Computed values

Compound & Space group & System & Method & Remark & Result \\
\hline
Co$_9$NbTaW & Amm2, #38 & neutral W$_{Co}$ (next to 8 Co, 2 Nb, 1 Ta and 1 W), 24-atom supercell, elemental reference states & TM & doubtful: it includes the strain energy of another functional's geometry & E$_f$ 1.5 eV \\
GeInNi & F$\bar{4}$3m, #216 & - & GGA-PBEsol & - & DOS within ~0.2 eV of E$_F$ 0.342 states/eV per atom; average Fermi velocity 9.055 10⁵ m/s; G$_H$ 33.84 GPa; aggregate Young's modulus Y (VRH) 91.55 GPa; c$_{11}$ 160.3 GPa; c$_{12}$ 75.42 GPa \\
CoLaPdSb$_2$(1 1 0) surface & P4/nmm, #129 & 9.0 Å thick film & r²SCAN & - & vacuum work function 4.1 eV \\
Na2MnGeO4 & Pc & Sb substituting for Mn, 1 in 4 & r²SCAN & - & ΔE$_{sub}$ 4.1 eV \\
face-centered cubic Ru(1 1 0) surface & - & 16.0 Å thick film & r²SCAN & - & mean NN distance 2.609 angstrom; z$_{max}$ − z$_{min}$ of the slab's atomic positions 14.42 angstrom; shortest interatomic distance d$_{min}$ 2.541 angstrom \\
CaCrO$_7$P$_2$ & P$\bar{1}$, #2 & neutral V$_{Ca}$, 44 atoms per supercell & PBEsol+DMFT & not the ground state & largest persistent d-electron local moment in the paramagnet 3.926 μB; largest unscreened (instantaneous) d-shell local moment 3.974 μB \\
AsBi$_2$Te(10$\bar{1}$0) surface & R$\bar{3}$m, #166 & 5.2 Å thick film & r²SCAN & - & mean NN distance 2.820 angstrom; z$_{max}$ − z$_{min}$ of the slab's atomic positions 3.272 angstrom; shortest interatomic distance d$_{min}$ 2.707 angstrom \\
Ge$_2$Ni$_2$TiZr(11$\bar{2}$0) surface & R3m, #160 & 6.0 Å thick film & HSE & doubtful & vacuum work function 4.0 eV \\
MgRh$_2$Si(0 0 1) surface & Cmcm, #63 & 10.5 Å thick film & GGA-PBEsol & - & DOS within ~0.2 eV of E$_F$ 0.446 states/eV per atom \\
AuCuPt$_2$(11$\bar{2}$0) surface & P6$_3$/mmc, #194 & 5.5 Å thick film & GGA-PBEsol & - & surface energy σ 2.0 J/m2 \\
CaIrP(1 1 0) surface & I4$_1$md, #109 & 11.7 Å thick film & GGA-PBEsol & - & vacuum work function 3.8 eV \\
Al$_2$Co$_2$Cu & R$\bar{3}$m, #166 & Pt$_{Co}$, 1 out of 14 & r²SCAN & - & unit cell dimension a 2.687 angstrom; c-axis length 30.70 angstrom; average distance from the impurity site to the 12 nearest atoms 2.644 angstrom; lattice volume change on a per-atom basis 1.394 % \\
BaLi$_3$O$_{12}$Ta$_4$ & Im$\bar{3}$, #204 & neutral V$_{O}$, 40 atoms per supercell & r²SCAN & - & average outward movement of the atoms coordinating the defect site 0.070 angstrom; max. displacement of host atoms 0.178 angstrom \\
FeGa$_4$Sr & Pmma, #51 & In$_{Ga}$ (4-fold site), 1 out of 16 & r²SCAN & - & unit cell dimension a 7.881 angstrom; lattice constant b 3.975 angstrom; c-axis length 7.462 angstrom; average distance from the impurity site to the 2 nearest atoms 2.525 angstrom; lattice volume change on a per-atom basis 2.211 % \\
AuBi$_2$In$_8$ & - & (100)-oriented film, thickness ≈ 8 Å, indices referred to the ordered cell & GGA-PBEsol & - & unit cell dimension a 4.847 angstrom; lattice constant b 7.199 angstrom; mean NN distance 2.948 angstrom; distance between the outermost atomic planes 6.154 angstrom \\
As4O2SeS3 & Cm & - & HSE06+D3 & - & electron effective mass m* 0.49 m_0 \\
Sr2CuGaO3S & P4/nmm & (100) surface, 7.7 Å film & HSE & - & EA 2.7 eV \\
GaLa$_5$Te$_8$ & I$\bar{4}$, #82 & - & GGA-PBEsol & - & unit cell dimension a 9.519 angstrom; c-axis length 9.533 angstrom \\
Hf$_3$Si$_2$ & P4/mbm, #127 & Y$_{Hf}$ (6-fold site), 1 out of 18 & r²SCAN-L & doubtful: it includes the strain energy of another functional's geometry & ΔE$_{sub}$ 0.6 eV \\
LiAgCuTaTe4 & P222 & - & GW (G0W0@HSE06) & - & calculated energy band gap 2.0 eV \\
ordered LaAs$_{0.5}$Sb$_{0.5}$ & R$\bar{3}$m, #166 & P$_{As}$, 1 out of 7 & r²SCAN & doubtful: the average over energy may be far from the value at the Fermi level itself, and can even change the other way & DOS within ~0.4 eV of E$_F$ 0.125 states/eV per atom \\
CN$_2$Na$_2$(1 0 0) surface & C2/m, #12 & 7.1 Å thick film & PET-MAD-S 1.6 (machine-learned potential) & - & surface energy σ 0.7 J/m2 \\
C$_4$CoHgN$_4$Se$_4$ & P1, #1 & - & HSE & - & calculated largest E$_g$ near the Fermi energy 3.127 eV; calculated occupied-unoccupied gap 3.127 eV; maximum local spin moment 2.564 μB \\
CoGeMnTi(1 1 0) surface & F$\bar{4}$3m, #216 & 8.1 Å thick film & WC & doubtful: it includes the strain energy of another functional's geometry & surface energy σ 2.3 J/m2 \\
F$_{12}$NiV$_2$ & P$\bar{1}$, #2 & isolated sheet, 1-layer & r²SCAN & - & total magnetic moment per atom 0.1 μB/atom \\
Mg2Al2Se3Te2 & P-3m1 & neutral Xe interstitial, 63-atom cell & r²SCAN+D3(BJ) & - & calculated largest E$_g$ near the Fermi energy 2.286 eV; calculated occupied-unoccupied gap 2.286 eV \\
AlNbO4 & F-43m & neutral Al vacancy, 24-atom cell, from the pure elements & SCAN & doubtful: it includes the strain energy of another functional's geometry & E$_f$ 15.7 eV \\
BaNb6AgO9 & Cm & close pair & HSE & doubtful: it includes the strain energy of another functional's geometry & pair interaction energy (negative = attractive) -1.084 eV \\
LaOs$_4$Y & F$\bar{4}$3m, #216 & Sr$_{Y}$, 1 out of 4 & HSE & - & DOS within ~0.4 eV of E$_F$ 0.782 states/eV per atom \\
GeO$_8$S$_2$ & C2/m, #12 & neutral Li$_{i}$, 33-atom supercell, elemental reference states & SevenNet-l3i5+D3(BJ) (machine-learned potential) & - & E$_f$ -3.3 eV \\
CaNiIn2 & Cmcm & - & vdW-DF3-opt2 & - & DOS within ~0.2 eV of E$_F$ 0.463 states/eV per atom \\
In₂KRbSb₂H₂ & Pm & - & GGA-PBEsol & - & cell volume per atom 29 Å^3/atom \\